DFT results

With HSE06, we obtain for InAl3PSb3 in R3m (-3% uniaxial strain along [11-20], other dimensions held) a calculated band gap Eg of 1.0 eV.
Calculations on BaTiAs₂O₈ in P3̄, trigonal with SCAN yield a calculated band gap Eg of 3.3 eV.
Calculations on InAsS₄ in I4̄, tetragonal with PBE0 yield a calculated band gap Eg of 3.8 eV.
With HSE06, we obtain for Cu₃TaS₂Te₂ in Cmm2, orthorhombic a calculated band gap Eg of 2.0 eV.
With GAM, we obtain for ZnPbP2 in I-42d (on the lattice of ZnSnP2) a calculated band gap Eg of 0.4 eV.
Calculations on Ag₂ZnSn in I4̄m2, tetragonal with HSE06 yield a calculated band gap Eg of 0.0 eV.
With r2SCAN, we obtain for LiLaS₂ in I4₁/amd, tetragonal (lattice parameters set to LiYS₂ values) a calculated band gap Eg of 2.0 eV.
With r2SCAN, we obtain for SrMoF₆ in P312, trigonal (-0.8% (112̄0) biaxial strain) a calculated band gap Eg of 0.6 eV.
Calculations on Ti₂VAg in P4₂/mmc, tetragonal with r2SCAN+SOC yield a calculated band gap Eg of 0.0 eV.
Calculations on Na₂CsNbO₄ in I4̄2m, tetragonal with HSE06 yield a calculated band gap Eg of 5.4 eV.
With MS1, we obtain for CsRbLi2Br4 in Amm2 a calculated band gap Eg of 5.3 eV.
With DD-PBE0, we obtain for PdO₂ (palladium(IV) oxide) in P3̄m1, trigonal a calculated band gap Eg of 2.0 eV.